Al2PAs [P3m1, #156], -1.5% uniaxial strain along [0001] by LDA → strain energy per atom 2.256 meV/atom, σ_uniaxial (tensile > 0) -2.231 GPa
galena (lead monosulfide) [Fm-3m, #225], -1% biaxial strain in the (111) plane by r²SCAN → strain energy per atom 1.417 meV/atom, avg. in-plane stress (+ = tension) -0.859 GPa
zinc-blende ZnSe, +2% biaxial strain in the (110) plane by Stillinger-Weber (force field) → strain energy per atom 6.038 meV/atom, avg. in-plane stress (+ = tension) 2.137 GPa
tetragonal copper cadmium germanium selenide, +1.6% uniaxial strain along [100], other dimensions held by PET-OMat-S+D3(BJ) (machine-learned potential) → strain energy per atom 1.507 meV/atom, σ_uniaxial (tensile > 0) 1.296 GPa
aluminium monoxycarbide (Al2CO) [R-3m, #166], +1% biaxial strain in the (11-20) plane by PBEsol → strain energy per atom 2.581 meV/atom, avg. in-plane stress (+ = tension) 4.077 GPa
GeSi2 [I-4m2], -1.2% uniaxial strain along [001] by PET-OMAD-S (machine-learned potential) → strain energy per atom 0.830 meV/atom, σ_uniaxial (tensile > 0) -1.053 GPa
RbCsH4N2 [Pm, #6], +3% biaxial strain in the (001) plane by r²SCAN → strain energy per atom 1.649 meV/atom, avg. in-plane stress (+ = tension) 0.402 GPa
ZnSnSb2 [I-42d], -2% uniaxial strain along [110] by PBEsol → strain energy per atom 2.529 meV/atom, σ_uniaxial (tensile > 0) -1.363 GPa
aluminium tetraoxycarbide (Al4CO4) [Cmc2_1, #36], +1% biaxial strain in the (001) plane, other dimensions held by PET-OMAD-S+D3(BJ) (machine-learned potential) → strain energy per atom 2.387 meV/atom, avg. in-plane stress (+ = tension) 3.051 GPa
wurtzite cadmium(II) selenide, +1% biaxial strain in the (10-10) plane, other dimensions held by bond-order (force field) → strain energy per atom 2.113 meV/atom, avg. in-plane stress (+ = tension) 1.171 GPa
B7P2As3Sb2 [R3m], +3.6% biaxial strain in the (11-20) plane by r²SCAN (remark: doubtful: two programs disagree under PBEsol) → strain energy per atom 37.24 meV/atom
SnGeSiO6 [P312, #149], -4.5% biaxial strain in the (0001) plane by rigid-ion Morse (force field) → strain energy per atom 75.16 meV/atom, avg. in-plane stress (+ = tension) -28.89 GPa
PtMo [Pmma, #51], +2.4% shear strain between [010] and [001] by MEAM (force field) → strain energy per atom 1.367 meV/atom, shear stress component 1.253 GPa
TaRb2FrO4 [I-42m, #121], +1% biaxial strain in the (001) plane by r2SCAN+D3(BJ)-ATM → strain energy per atom 0.742 meV/atom, avg. in-plane stress (+ = tension) 0.513 GPa
ZnAg2SiO4 [Pc, #7], +3% biaxial strain in the (001) plane, other dimensions held by r²SCAN → strain energy per atom 16.04 meV/atom, avg. in-plane stress (+ = tension) 6.215 GPa
ZnCd3SeTe3 [R3m, #160], -2.25% biaxial strain in the (10-10) plane by SevenNet-0 (machine-learned potential) → strain energy per atom 5.144 meV/atom, avg. in-plane stress (+ = tension) -1.155 GPa